First-principles data

2H-MoS2 (P63/mmc) with Tc on 4.17% of the Mo sites (7.7×10²⁰ cm⁻³) (bulk layered crystal, periodic array of neutral dopants, at the undoped r2SCAN+rVV10 lattice, site symmetry mm2, no spin-orbit coupling) was studied in r2SCAN on r2SCAN+rVV10 geometries (remark: not checked against measurements; another form is close in energy, and other methods may prefer it), where its calculated first moment of the majority-spin Tc d-derived in-gap band, measured from the VBM equals 0.66 eV, its calculated lower edge of the majority-spin in-gap Tc d band relative to the VBM equals 0.48 eV, its calculated maximum energy of the majority-spin Tc d-derived gap states above the VBM equals 0.73 eV, its occupation of the Tc d level in the gap, majority spin equals 99 % and its share on Tc of the majority-spin Tc d level in the gap equals 30 %.